Computed values

| Formula | System | Method | Remark | Result |
|---|---|---|---|---|
| amorphous SiO2 with 4.1 OH per 100 Å² of surface | HfCl4 adsorbed on a full inhibitor layer of butyl(dimethylamino)dimethylsilane (bound by SiMe2(nBu)(NMe2) + H* → SiC6H15* + C2H7N; 2.1 per nm²), 1.45 nm² cell | ωB97M-V//r²SCAN+rVV10 | not checked against measurements; one patch of a glass that a learned potential made; the slab has a lower form | adsorption energy for molecular (undissociated) adsorption, negative if favorable -0.96 eV |
| the reaction MoOI* → MoO* + I* on Mo(110) | - | harmonic transition-state theory on rev-vdW-DF2 | this method missed its lab check on barriers | log10(k1/s⁻¹), forward step, T = 200 °C 9.0; log10(k1/s⁻¹), forward step, T = 300 °C 9.6; log10(k1/s⁻¹), forward step, T = 400 °C 10.1; log10 of the reverse reaction rate per site in s⁻¹ at unit coverages and 300 °C 11.7 |
| InGaZnO4 in the amorphous phase | O atom (bonded to 2 In and 2 Zn; 1.81 Å from the defect) at interstitial H (charge +1; as a hydroxyl; nearest metals Zn at 2.3 Å, Zn at 2.5 Å, In at 2.5 Å, In at 2.6 Å and In at 2.8 Å) | r2SCAN meta-GGA | not checked against measurements; a learned potential made the glass; without the cell's charged background, about 0.2 eV higher per unit of positive charge; with the core hole its sign may differ | ΔEB(O 1s, initial state) with respect to the pristine-film O average -0.33 eV; initial-state oxygen 1s core-electron binding energy minus that of the same atom without the defect 0.13 eV |
| TiO2:Zr (rutile, 1 Zr_Ti in 8 f.u.) | (001) film at +2% biaxial strain, space group C2 | r²SCAN+rVV10 | not checked against measurements | O-projected weight of the valence band edge 0.96; proportion of the conduction band edge derived from titanium states 0.95 |